Computed values

| Compound | Case | Functional | Remark | D_0 [eV] |
|---|---|---|---|---|
| gas-phase dissociation Rh(Me-amd)(CO)2 → Rh(CO)2 + Me-amd | Me-amd: N,N'-dimethylacetamidinato | B2GP-PLYP-D3(BJ)//ωB97X-D3(BJ) | not checked against measurements | 4.14 |
| SnS2 → SnS + S (gas phase) | - | PBE0-D3(BJ)//ωB97X-D3(BJ) | not checked against measurements | 2.45 |